Computed values

| Compound | Symmetry | Method | Remark | E_mix (ref. ZrTa3Si4Te4 and ZrTa3Ge4Te4, both I4mm) [meV per atom] |
|---|---|---|---|---|
| ZrTa3SiGe3Te4 | Cm | HSE12s | doubtful: it includes the strain energy of another functional's geometry | 1.737 |
| ZrTa3Si3GeTe4 | Cm | HSE12s | doubtful: it includes the strain energy of another functional's geometry | 1.658 |